monoclinic BaCuCrTe₃ in P2₁/m
functional: PBEsol+SOC
largest local magnetic moment (spin contribution): 3.125 Bohr magnetons
largest magnitude of the atomic orbital moment μ_L: 0.026 Bohr magnetons

tetragonal TaNbCo₅Ni in P4/mmm, iron substituting for cobalt (Fe_Co) (next to 8 Co and 4 Nb), 1 out of 20
functional: BEEF-vdW
remark: doubtful: it includes the strain energy of another functional's geometry
ΔE_sub: -0.07 eV

1T-hafnium ditelluride in P3̄m1
functional: r²SCAN+D3(BJ)
electronic DOS in a window of about ±0.4 eV centered on the Fermi energy: 0.206 states/eV per atom

Hg2InSe in C2/m
functional: HSE06 hybrid DFT
calculated electronic band gap: 0.00 eV